First-principles data

Compound	Symmetry	Case	Method	Remark	Result
amorphous Ga-Zn oxide (Ga:Zn = 1:5)	-	Zn atom (bonded to 4 O; to 5 O without the defect; 3.46 Å from the defect) at an O vacancy (charge 0; the missing O was bonded to 4 Zn; nearest metals Zn at 1.4 Å, Zn at 1.9 Å, Zn at 1.9 Å, Ga at 3.3 Å and Zn at 3.5 Å)	LAK on r²SCAN geometries	such values missed their lab check; a learned potential made the glass	⁶⁷Zn quadrupole coupling C_Q (eQV_zz/h) 21.6 MHz
fcc iridium	#225	-	TASK	not checked against measurements	total Fermi surface area, summed over both spins 82.4 Å⁻²; average Fermi velocity 9.25 ×10⁵ m/s; Fermi-level DOS per atom 0.833 states/(eV atom)
zinc-blende-type GaN alloyed with Si, with cation-site fractions of 6.25% Si and 2.08% compensating vacancies	-	zero pressure, one Ga44Si3N48 SQS	DFT-r2SCAN	the same calculation in HSE06 missed its lab check	calculated energy band gap (counting any defect levels) 1.37 eV
a-WO3 with 4.1 OH/nm² (W native oxide model)	-	bis(ethylcyclopentadienyl)ruthenium adsorbed on a full inhibitor layer of bis(dimethylamino)dimethylsilane (bound by SiMe2(NMe2)2 + 2 H* → SiC4H13N* + C2H7N; 2.0 per nm²), less one molecule per cell,, in-plane cell area 1.46 nm²	transition-state theory on HSE06-D3(BJ)//r²SCAN+rVV10	not checked against measurements; one patch of a glass that a learned potential made; with estimated vibrations	Arrhenius activation energy E_a,des for desorption of the intact molecule, T = 250 °C 1.08 eV; decadic logarithm of the molecular desorption rate constant in s⁻¹ at 150 °C 5.4; decadic logarithm of the molecular desorption rate constant in s⁻¹ at 250 °C 7.9; decadic logarithm of the molecular desorption rate constant in s⁻¹ at 350 °C 9.5
F2 adsorbed on the clean Mo(110) surface	-	coverage 0.89 per nm², reacted: split into 2 × F (on Mo), 1 F-F bond opened	vdW-DF2	-	min. d(F–Mo), adsorbate F to surface Mo 2.18 Å
reaction H2* → 2 H* on Ru(0001) precovered with 1.9 PhEt per nm²	-	1.59 nm² cell, PhEt: ethylbenzene	r²SCAN+rVV10//rev-vdW-DF2	not checked against measurements; an adsorbed state may be short-lived	Δ_rE for separately adsorbed species -0.65 eV
aqueous HF + Ge(OH)3(OGeF2(OH)) reaction that gives GeF3(OH) + Ge(OH)4	-	undissociated solutes at 1 mol L⁻¹ in pure water, no explicit solvent molecules	ωB97M-V/C-PCM//B3LYP-D4	checked against only a few measurements	reaction Gibbs energy Δ_rG at 25 °C -4.5 kJ mol⁻¹
amorphous Ga2O3	-	Ga atom (bonded to 6 O; 3.98 Å from the defect) at interstitial H (charge -1; as H on metal; nearest metals Ga at 1.6 Å, Ga at 2.8 Å, Ga at 2.9 Å, Ga at 3.0 Å and Ga at 3.2 Å)	DFT-r2SCAN	such values missed their lab check; a learned potential made the glass; usually not the lowest form at this charge	C_Q(⁷¹Ga) -22.7 MHz; electric field gradient asymmetry parameter 0.47
N in place of one Cu atom 1.8 Å below the Cu(100) surface	-	N relaxes off the site	rev-vdW-DF2	-	height of the nitrogen atom over the uppermost atoms of the pristine surface 0.57 Å; displacement Δr of N from its nominal lattice site 2.33 Å; nearest N–Cu separation 1.89 Å; q_Bader(N) -0.99 e; maximum displacement of the host atoms 0.04 Å
freestanding GaN thin film with (10-10) orientation and 6 cation layers derived from the wurtzite structure (P63mc)	-	pristine surface	r²SCAN on r²SCAN+rVV10 geometries	not checked against measurements	surface formation energy (mean of both faces) 1.88 J/m^2; ΔE vs. bulk WZ (P63mc) 322.4 meV per cation; abs. face-to-face vacuum-level offset 0.00 eV
amorphous mixed oxide of indium, gallium and zinc in the atomic proportions 2:3:1	-	O atom (bonded to 2 Ga and 1 Zn; to 2 Ga and 2 Zn without the defect; 2.46 Å from the defect) at an O vacancy holding one H (charge +1; as H on metal; the missing O was bonded to 1 In, 2 Ga and 1 Zn; nearest metals Ga at 2.0 Å, Ga at 2.2 Å, Zn at 2.2 Å, In at 2.6 Å and Ga at 2.9 Å)	DFT-r2SCAN	such values missed their lab check; a learned potential made the glass; includes a lasting rearrangement of the glass	¹⁷O quadrupole coupling C_Q (eQV_zz/h) 6.16 MHz; electric field gradient asymmetry parameter 0.19
2-atom Rh cluster on chlorinated monoclinic HfO2(-111), with 2.3 terminal Cl and 6.9 bridging Cl per nm²	-	minimum-energy geometry found, adsorbate–surface reaction allowed	HSE06+D3(BJ)//r²SCAN+rVV10	the same calculation in r2SCAN+rVV10 missed its lab check; an atom lies within the surface; it reacts with the surface, and a lower structure may well be missing	cluster binding energy per atom with respect to atoms in vacuum (> 0 if bound) 3.37 eV
gas-phase reaction IrO3 → IrO2 + O	-	-	ωB97M-V//PBE0-D3(BJ)	not checked against measurements; spin-contaminated	reaction enthalpy at 298 K 387.3 kJ mol⁻¹
a-InGaZnO4 model prepared by cooling at 270 K/ps	-	O atom (bonded to 1 In and 2 Ga; 3.01 Å from the defect) at an O vacancy holding one H (charge +1; as H on metal; the missing O was bonded to 2 In and 2 Zn; nearest metals Zn at 1.7 Å, Zn at 2.0 Å, In at 2.1 Å, In at 3.0 Å and In at 3.5 Å)	DFT-r2SCAN	not checked against measurements; a learned potential made the glass; without the cell's charged background, about 0.2 eV higher per unit of positive charge; with the core hole its sign may differ	initial-state contribution to the O 1s binding energy shift from the average over O atoms in the defect-free film -0.14 eV; initial-state contribution to the O 1s binding energy shift, referenced to the same atom with no defect present 0.09 eV
polar orthorhombic (Pca21) Hf0.5Zr0.5O2 with N on 1.56% of the anion sites and F on 1.56% of the anion sites	-	zero pressure, one Hf16Zr16O62NF SQS	r²SCAN+rVV10	-	density ρ 8.253 g/cc; effective IR-active phonon frequency 311 cm^-1
adlayer of acac on Si-terminated CoSi2(111)	-	1.12 nm² cell, acac: acetylacetonate	rev-vdW-DF2	the surface itself rearranges	WF at 3.6 per nm² 2.45 eV; mean atoms-in-molecules (Bader) net charge per adsorbate at 3.6 per square nanometre -1.22 e
first transition state for cleavage of the Sn–O bond in the SnO2 cluster model Sn(OH)3-OSn(OH)3 by H2PO4⁻ in aqueous solution	-	3 further explicit waters, etchant at 1 mol/L, a path on which the metal first binds the new group; at this point: Sn-O forms	ωB97M-V/SMD//B3LYP-D4	-	Wiberg bond order between the central Sn and the leaving O 0.49; IAO atomic charge at the Sn centre 1.98 e; partial charge on the leaving oxygen from intrinsic atomic orbital analysis -0.84 e; bond order (Wiberg) of the nascent Sn–O bond 0.08
a-GaZnO (Ga:Zn = 2:1)	-	Ga atom (bonded to 4 O; 2.59 Å from the defect) at interstitial H (charge -1; as H on metal; nearest metals Ga at 1.6 Å, Ga at 1.9 Å, Ga at 2.6 Å, Zn at 2.7 Å and Zn at 3.2 Å)	DFT-r2SCAN	such values missed their lab check; a learned potential made the glass; usually not the lowest form at this charge	C_Q(⁷¹Ga) -13.3 MHz; electric field gradient asymmetry parameter 0.37
diamond cubic Si	Fd-3m	interstitial Nb, charge 0, spin 1/2, about C3v symmetry, nucleus: Si with 4 Si at 2.31 to 2.35 Å, 4.84 Å from the atom with the most spin	r²SCAN on HSE06 geometries	sensitive to the k-mesh	net unpaired spin inside the atomic Voronoi polyhedron 0.032 electrons
hydroxylated anatase TiO2(001), with 4.7 terminal OH per nm², after replacing 1.6 OH per nm² by Cl	-	1.28 nm² cell	r²SCAN+rVV10	-	E_v of the slab's upper half relative to E_vac -8.41 eV; E_LUMO − E_vac for the upper half of the slab -5.61 eV
Si–O scission in Si(OH)3-OH by H3PO4(aq)	-	associative alternative to the lowest reaction path identified, at 1 M etchant with 3 more explicit waters	DLPNO-CCSD(T)/CBS//B3LYP-D4 plus ωB97M-V/SMD solvation	this method missed its lab check	ΔG‡(25 °C, largest rise from reactants or any earlier minimum) 71.1 kJ mol⁻¹
hydroxylated α-cristobalite SiO2(101) (single silanols, 4.9 OH/nm²)	-	band of the twist of SiH2 bonded to I and O (mixed with the rock of SiH2 bonded to I and O; one mode per cell) at the reacting site after the step O-H* + SiH2I2 → O-SiH2I* + HI, 1.6 nm² per periodic cell	r²SCAN+rVV10	such values missed their lab check in r2SCAN+rVV10; the product may have lower forms	harm. freq. 735 cm^-1; harmonic wavenumber with deuterium substituted for hydrogen 546 cm^-1
Mn substituting for Sc at the Σ5 (210)[001] symmetric tilt grain boundary in L12 Al3Sc	-	areal solute density 2.68 atoms/nm²	DFT-PBEsol	-	moment on the Mn solute atom 2.79 Bohr magnetons
a Si dangling bond (backed by two Ge and one Si) with added H near the interface of HfO2/SiO2 on Si0.75Ge0.25(001) strained to Si	-	0.6 Å into the Si0.75Ge0.25 from interface 4, the lower (001) face of Si0.75Ge0.25 against SiO2	DFT-HSE06	one site in one model; a lower structure may be missing; this method missed its lab check	H binding energy at fixed charge state q = 0 (free-atom reference, positive = bound) 3.32 eV; binding energy of H in the p-type limit (E_F at the Si0.75Ge0.25 VBM, free-atom reference, positive if bound) 3.32 eV; H binding energy relative to the gas-phase atom (positive when bound, E_F midway between the VBM and CBM of Si0.75Ge0.25) 3.32 eV; energy cost of removing the bound H as a free atom with E_F at the conduction band edge of Si0.75Ge0.25 2.89 eV
H-precovered AlN(0001), reaction site excepted	-	reaction Ga(CH3)3(g) + NH2* → NH(Ga(CH3)2)* + CH4(g) (exchange with a surface group; the two bonds swap partners) at a surface Al atom, θ_H = 0.75 ML, neighbouring Al site occupied by H, cell area 1.00 nm²	r²SCAN+rVV10	not checked against measurements; the surface rearranged as it relaxed	binding energy before reaction (negative if bound) -0.53 eV; reaction energy with both reactants and products at infinite separation -1.33 eV; energy of reaction from isolated reactants to adsorbed products, before any product desorbs -1.87 eV; energy cost of desorbing the gaseous product from the surface 0.54 eV
beta-Si3N4	P63/m	interstitial Fe, charge -2, spin 1, about Cs symmetry, nucleus: Si with 4 N at 1.71 to 1.74 Å, 3.69 Å from the atom with the most spin, mean of 2 alike	DFT-HSE06	the isotropic part lacks core polarization	smallest-magnitude principal value of the ²⁹Si hyperfine tensor 8.82 MHz; ²⁹Si A-tensor principal component of second-largest magnitude 9.67 MHz; ²⁹Si HF tensor principal value A_ii (largest in magnitude) 10.3 MHz
aqueous conversion of [Ag(NH2OH)(H2O)3]⁺ (roughly seesaw, singlet, ligand bound by 1 amine N, protonated at O on N) to [Ag(NH2OH)(H2O)2]⁺ (T-shaped, singlet, ligand bound by 1 amine N, protonated at O on N)	-	balanced by liquid water; ligand, in any protonation state: hydroxylamine	r²SCAN-D4/SMD//B3LYP-D4 with no outer waters	not checked against measurements	change in standard Gibbs free energy at 25 °C -0.9 kJ mol⁻¹
ionizing electron–IrF2(OH) collision in the gas phase that yields the IrF2 cation, a neutral OH fragment and 2 free electrons	-	-	r²SCAN-D4//ωB97X-D3(BJ)	not checked against measurements	thermodynamic threshold (T = 0 K) 13.18 eV
silicon-doped tetragonal-phase Hf0.5Zr0.5O2 (P42/nmc), doping level 3.12% of cation sites	-	zero pressure, one Zr16Hf15SiO64 SQS	r²SCAN+rVV10	not checked against measurements	smallest pseudocubic lattice constant 5.056 Å; intermediate pseudocubic lattice parameter 5.058 Å; largest of the three pseudocubic cell lengths 5.185 Å
the gas-phase dissociative electron attachment e⁻ + AlMe3(NH3) → AlMe2(NH3) + CH3⁻	-	-	CCSD(T)//ωB97X-D3(BJ)	not checked against measurements	thermodynamic threshold (T = 0 K) 3.61 eV
wurtzite zinc monoxide	-	interstitial fluorine (F_i), defect charge -1, concentration 1e20 cm⁻³, carrier-phonon scattering not included	PBEsol (partly with r²SCAN force constants) + T-matrix and Boltzmann transport	the same calculation in r2SCAN missed its lab check on dopants that give free carriers; the defect's scattering is probably a little low; the longest shear waves are probably too slow	mode-averaged phonon-defect scattering rate at ν = 0.5 THz 0.036 ns⁻¹; mode-averaged phonon-defect scattering rate at ν = 1 THz 0.51 ns⁻¹
the gas-phase oxygen transfer Co(CO)2(NO) + N2O → CoO(CO)2(NO) + N2	-	-	PBE0-D3(BJ)//ωB97X-D3(BJ)	the same calculation in ωB97M-V missed its lab check on transition metals' reaction enthalpies; spin-contaminated; a species has a lower, rearranged form	enthalpy of reaction at 298 K -63.0 kJ mol⁻¹